First-principles data

Compound, Space group, Case, Functional, Remark, Result
Mg4Cd2SeS5, #156, -, HSE06, -, computed band-gap energy 2.43 eV
Cu5GaTe4, #121, -, r2SCAN+rVV10, -, formation energy per atom -0.01 eV per atom
CaNi2(VO)2(PO4)4, #26, -, r2SCAN+U, the magnetic order is undecided, maximum local magnetic moment 1.68 μB; saturation magnetisation μ_0M_s 0.14 T; energy gain of the FM state over the most stable alternative spin configuration 0.0 meV per magnetic atom
BaMg2Bi2, #62, -, HSE06+D3, -, computed band-gap energy 1.03 eV
stannite Cu2ZnSiTe4, I-42m, "temperature: 600, bands: hse06, carriers: holes, doping: 19", strained cells' stresses (r2SCAN+rVV10), -, AMSET input longitudinal modulus 97 GPa
Li4Cu2TaVS8, #115, -, r2SCAN, -, shear modulus 10 GPa; Young's modulus (Y) 25 GPa
Pd4ZnAl3, #123, -, r2SCAN, -, photon-energy span of the hyperbolic band 0.00 eV; metric chroma (C*) 43; CIE 1976 lightness (L*) 83; color coordinate a* 6; b* (yellowness/blueness) 43; lowest plasma energy ħω_p over all polarisations 7.21 eV
HgAu2O4, I41/a, -, DD-RSH-CAM with spin-orbit coupling, -, computed band-gap energy 2.55 eV